First-principles data

r2SCAN meta-GGA gives Fr2Na3Br2Cl3 (Cm) a formation energy of -2.02 eV/atom.
r²SCAN+D3(BJ)-ATM predicts that LuInNb2O8 (Cm) (remark: doubtful: it includes the strain energy of another functional's geometry) has a formation energy of -2.91 eV/atom.
r2SCAN meta-GGA gives Fe3RuAl8 (Immm) a formation energy of -0.38 eV/atom.
DFT (PBEsol) predicts that Sr2CdO3 (Immm) has a formation energy of -2.22 eV/atom.
DFT (PBEsol) gives ordered Sr0.5Ca2.5GeO (I4/mmm) a formation energy of -1.59 eV/atom.
rev-vdW-DF2 predicts that Hf3TiSn2 (Fmm2) has a formation energy of -0.14 eV/atom.
SOGGA gives Hf3Sn2S5Se5 (P3m1) (remark: doubtful: it includes the strain energy of another functional's geometry) a formation energy of -1.01 eV/atom.
MACE-MPA-0+D3(BJ) (machine-learned potential) gives ordered YOI0.75Br0.25 (Cm) a formation energy of -3.03 eV/atom.
r2SCAN meta-GGA predicts that ordered MgSe0.5Te0.5 (R-3m) has a formation energy of -1.19 eV/atom.
MACE-MPA-0 (machine-learned potential) gives Cd3AsClI2 (Pm) a formation energy of -0.64 eV/atom.
r²SCAN-L gives AgGaSTe (I212121) (remark: doubtful: it includes the strain energy of another functional's geometry) a formation energy of -0.44 eV/atom.
TM predicts that Au3TaSSe3 (R3m) (remark: doubtful: it includes the strain energy of another functional's geometry) has a formation energy of -0.21 eV/atom.
PET-OMat-S (machine-learned potential) predicts that Mg4In3Ga (P4/mmm) has a formation energy of -0.11 eV/atom.
DFT-LDA gives ilmenite-type CaPbO3 (remark: doubtful: it includes the strain energy of another functional's geometry) a formation energy of -2.19 eV/atom.
SevenNet-0+D3(BJ) (machine-learned potential) predicts that ScAgSnS3 (Cmc21) (remark: doubtful) has a formation energy of -1.05 eV/atom.
PET-MAD-S 1.6 (machine-learned potential) gives TaRhPt (P63/mmc) a formation energy of -0.64 eV/atom.
DFT (PBEsol) gives Mn2FeAl (P4/mmm) a formation energy of -0.08 eV/atom.
r2SCAN meta-GGA gives HfSnSe3Te (P3m1) (remark: doubtful: it includes the strain energy of another functional's geometry) a formation energy of -0.84 eV/atom.
WC gives ZrRu2N3 (P4/mmm) (remark: doubtful: it includes the strain energy of another functional's geometry) a formation energy of -0.41 eV/atom.
DFT (PBEsol) gives ordered Co2NiAl2.5In0.5 (I4/mmm) a formation energy of -0.48 eV/atom.
PET-OMAD-S (machine-learned potential) gives YScIn2N4 (P2/m) a formation energy of -0.89 eV/atom.
r²SCAN+rVV10 predicts that LaPbS2Cl (P21/m) has a formation energy of -1.82 eV/atom.
MACE-MPA-0 (machine-learned potential) gives Hf3NbSn2 (Amm2) a formation energy of -0.26 eV/atom.
PET-OMAD-S (machine-learned potential) gives Ti2RhPdGa2 (P-6m2) a formation energy of -0.71 eV/atom.